Formula & Case & Functional & Remark & Energy of the transition state relative to the gas-phase reactant [eV] \\
\hline
SiH(CH₃)₃(ads) → Si(CH₃)₃(ads) + H(ads) on Mo(110) at a CH₃ precoverage of 7.1 nm⁻² & 1.12 nm² cell & optB88-vdW//rev-vdW-DF2 & the same calculation in rev-vdW-DF2 missed its lab check on clean surfaces' barriers; any barrier to entering the layer is left out & 0.17 \\
the reaction CH3CH(CH3)OH* → CH3C(CH3)OH* + H* on Ir(111) precovered with 1.9 (EtCp) per nm² & 1.61 nm² cell & r²SCAN+rVV10//rev-vdW-DF2 & the same calculation in rev-vdW-DF2 missed its lab check on clean surfaces' barriers; any barrier to entering the layer is left out & -0.03 \\
the reaction Ru(cymene)(chd)* → Ru(cymene)* + chd* on Ru(0001) precovered with 3.8 NH per nm² & 1.59 nm² cell, chd: 1,3-cyclohexadiene, cymene: p-cymene & rev-vdW-DF2 & this method missed its lab check on clean surfaces' barriers; the path may rise further; any barrier to entering the layer is left out; only an estimate, as no saddle converged & 0.15 \\
O₂* → 2 O* on Rh(211) with 1.7 nm⁻² of preadsorbed hexafluoroacetylacetonate & 1.78 nm² cell, hfac: hexafluoroacetylacetonate & optB88-vdW//rev-vdW-DF2 & the same calculation in rev-vdW-DF2 missed its lab check on clean surfaces' barriers; the layer has a lower arrangement that the search missed; the search may have missed a lower arrangement of the layer; any barrier to entering the layer is left out & -1.86 \\
cleavage of SiHCl₃* into SiCl₃* and H* on the (111) face of Ni/Si-terminated NiSi predosed with 1.9 Me-amd per square nanometre & 1.54 nm² cell, Me-amd: N,N'-dimethylacetamidinate & rev-vdW-DF2 & this method missed its lab check on clean surfaces' barriers; the layer rearranges into a higher form than its reference, and a lower one may exist; the search may have missed a lower arrangement of the layer; any barrier to entering the layer is left out & -0.08 \\